DFT results

r2SCAN+rVV10 gives the reaction Si-H + HBr → Si-Br + H2 of one molecule with one Si-H bond in hydrogenated amorphous silicon carbonitride (a-SiCN:H, 39 at.% H, Si36N22C28H54 cell) (at one 1.47 Å bond picked as typical, with the attacked Si bonded to 1 H and 3 N, and the leaving H to 1 Si, before the molecule comes) (remark: the glass is a bond-switching model) a Bader effective charge of the Si being attacked of 2.98 e and a Bader charge on the leaving H atom of -0.66 e.